Compound, Space group, Case, Theory, Remark, Result
diffusion of the interstitial C along the coincidence interface of RuAl(110) with N-terminated TiN(111), -, "matched at 13:21 surface cells, rotated by 11.3°, TiN strained by 1.7% and -1.2%", DFT (r2SCAN), this method missed its lab check; an idealized interface, defect segregation energy with respect to bulk RuAl (negative = bound) -0.27 eV
bare Ir(111) surface, -, "C atom (in C3NiO3; bonded to O and Ni, and to Ir of the surface; one of 2 alike) of the adsorbed product of the step Ni(CO)4 → Ni(CO)3* + CO*, at a coverage of 0.98/nm²", PBEsol ΔSCF on r²SCAN+rVV10 geometries, "its lab check passed, but had no case like this; the product may have lower forms", "binding energy of the C 1s photoemission line (zero at the Fermi level, calibrated using one measured line) 285.93 eV"
monoclinic HfO2(-111) ALD starting surface with 2.3 terminal hydroxyls and 2.3 bridging hydroxyls (OH) per nm², -, "reaction O-H* + FeCp2 → O-Fe(C5H5)* + CpH (first ligand exchange), surface cell area 1.31 nm²", transition-state theory on ωB97M-V//r²SCAN+rVV10, r2SCAN+rVV10 missed its lab check on barriers; a spin crossing wasn't calculated; its electronic state is in doubt; the path was followed in a higher electronic state, "log10 k (s⁻¹) for barrier crossing from the adsorbed state, 100 °C -12.0; log10 k (s⁻¹) for barrier crossing from the adsorbed state, 200 °C -6.6; log10 k (s⁻¹) for barrier crossing from the adsorbed state, 300 °C -3.1; log10 k (s⁻¹) for barrier crossing from the adsorbed state, 400 °C -0.6"
α-cristobalite SiO2(101) surface with 4.9 single silanol groups per nm², -, "C atom (in C13H17O4Zr; bonded to H, O and 2 C; one of 2 alike) of the adsorbed product of the step O-Zr(MeCp)2(OMe)* + O3 → O-Zr(MeCp)(OMe)(MeCpO3)* (earlier: Zr(MeCp)2Me(OMe) binds at O-H and loses Me as CH4), at a coverage of 0.61/nm²", r²SCAN ΔSCF on r²SCAN+rVV10 geometries, "its lab check passed, but had no case like this; the product may have lower forms", "C 1s core-level binding energy (CLBE, from the surface's pre-adsorption vacuum level, aligned to one measured peak) 292.17 eV"
diamond cubic Si, "Fd-3m, #227", "boron–chromium defect pair (B_Si–Cr_i), M_tot = 4 μ_B at q = +1, M_tot = 5 μ_B at q = 0", DD-r²SCAN, "such barriers missed their lab check, and real ones can be far lower", Marcus barrier for hole capture in charge state 0 0.02 eV
wurtzite AlN, -, "titanium-for-aluminum substitution, charge -1, spin 1, about C3v symmetry, nucleus: N with 3 Al at 1.83 to 1.85 Å and 1 Ti at 2.07 Å, 2.07 Å from the atom with the most spin, mean of 3 alike", hybrid DFT (HSE06), -, smallest-magnitude principal value of the ¹⁴N hyperfine tensor -0.94 MHz; ¹⁴N A-tensor eigenvalue of intermediate magnitude -2.43 MHz; largest-magnitude principal component of the nitrogen-14 hyperfine interaction -2.47 MHz; core-polarization contribution to the ¹⁴N isotropic hyperfine coupling constant -0.16 MHz
bare Ru(0001) surface, -, "C atom (bonded to H and 2 C, and to 2 Ru of the surface) of intact adsorbed Mo(C6H6)2, at a coverage of 0.99/nm²", PBEsol ΔSCF on r²SCAN+rVV10 geometries, "its lab check passed, but had no case like this; partly dissociated, with a bond stretched by over 18%; at best metastable, as a reacted form is lower", "binding energy of the C 1s photoemission line (zero at the Fermi level, calibrated using one measured line) 284.79 eV"
amorphous GaZnO_x (Ga/Zn = 5/1), -, "O atom (bonded to 3 Ga at 1.83 to 1.98 Å), quenched structure 8, no defects", DFT (r2SCAN), such values missed their lab check; a learned potential made the glass, ¹⁷O quadrupole coupling C_Q (eQV_zz/h) 6.07 MHz; EFG tensor asymmetry 0.08
amorphous oxide with a metal composition of In:Ga:Zn = 3:1:1, -, "O atom (bonded to 2 In, 1 Ga and 1 Zn; 2.96 Å from the defect) at an O vacancy with one H 3.9 Å away (charge -1; as H on metal; the missing O was bonded to 2 In and 1 Zn; the metals nearest to the vacant site are Ga at 1.1 Å, Zn at 1.8 Å, Zn at 2.0 Å, In at 3.3 Å and Zn at 3.4 Å)", HSE06 on r²SCAN geometries, "such values missed their lab check; a learned potential made the glass; it may ionize in a larger cell; metals trap two of the electrons, and in HSE06 such forms are almost never as stable as charge +1", ¹⁷O quadrupole coupling C_Q (eQV_zz/h) -3.16 MHz
amorphous In-Zn oxide (In:Zn = 5:1), -, "O atom (bonded to 3 In and 1 Zn; to 2 In and 1 Zn without the defect; 3.33 Å from the defect) at interstitial H (charge -1; as a hydroxyl; nearest metals In at 2.4 Å, Zn at 2.5 Å, In at 2.7 Å, In at 2.9 Å and In at 2.9 Å)", LAK on r²SCAN geometries, "such values missed their lab check; a learned potential made the glass; it may ionize in a larger cell; metals trap two of the electrons, and in HSE06 such forms are almost never as stable as charge +1", ¹⁷O quadrupole coupling C_Q (eQV_zz/h) -1.27 MHz
MgSiO3 (amorphous), -, "reaction Si-O + H2 → Si-H + H-O of one molecule with one Si-O bond, at one 1.56 Å bond between the attacked Si (bonded to 4 O) and the leaving O (bonded to 1 Si and 1 Mg, bond angle 144°), selected for its low transition state", PBE0-D3(BJ) on r²SCAN+rVV10 geometries, not checked against measurements; a learned potential made the glass; the search is unsure in glasses with a metal, ΔE(free molecule + empty glass → pre-reaction complex) -0.16 eV
HF-induced Si–C bond scission in Si(OH)3–CH3 (low-k OSG cluster model) in water, -, "plus 6 explicit H2O, etchant conc. 1 M, proceeding associatively on a path other than the lowest found", ωB97M-V/C-PCM//B3LYP-D4, this method missed its lab check, "effective activation Gibbs energy at 25 °C (maximum rise above the lowest preceding minimum, reactants included) 175.3 kJ/mol"
amorphous InGaO_x (In/Ga = 3/1), -, "In atom (neighbours O at 2.07, 2.19, 2.21, 2.24 and 2.31 Å; H at 1.80 Å; nearest metal Ga at 3.07 Å; 1.8 Å from the defect) at interstitial H (charge -1; as H on metal; nearest metals In at 1.8 Å, In at 1.9 Å, In at 2.9 Å, In at 3.2 Å and In at 3.3 Å)", LAK ΔSCF on r²SCAN geometries, "not checked against measurements; a learned potential made the glass; usually not the lowest form at this charge; without the cell's charged background, about 0.2 eV higher per unit of positive charge", ΔE_B(In 3d) with respect to the pristine-film In average -0.44 eV
hydroxylated α-Al2O3(0001) (15.3 bridging OH/nm²), -, "band of the symmetric N-C stretch of CH3 bonded to N (mixed with the bend of OH bonded to two Al; rock of CH3 bonded to N; one mode per cell) at the reacting site after the step O-H* + SiMe2(NMe2)2 → O-SiMe2(NMe2)* + HNMe2, 1.4 nm² supercell", DFT (PBEsol), such values missed their lab check in r2SCAN+rVV10; the product may have lower forms, harmonic wavenumber 973 1/cm
CuAu-ordered GaAlAs2, P-4m2, "Ni on Al's site, an ordered alloy", DD-RSH-CAM, -, "nearest-neighbour distance d_NN of Ni (neighbour: As), charge 0 2.46 Å; magnitude of the Ni displacement from its lattice site for defect charge 0 0.07 Å; nearest-neighbour distance d_NN of Ni (neighbour: As), charge -1 2.46 Å; magnitude of the Ni displacement from its lattice site for defect charge -1 0.09 Å"
4H-SiC(000-1) (top C atoms each bonded to one H) after replacing 9.2 H/nm² with Cl, -, "removal of one surface atom as SiCl4(g), surface unit cell of 0.98 nm²", HSE06//r²SCAN+rVV10, "not checked against measurements; a rebuilt layer, which a real surface needn't reach; an upper bound; on the hexagonally stacked one of this polytype's two terraces", "removal energy at the easiest site found, with any ligands taken from the surface 6.48 eV"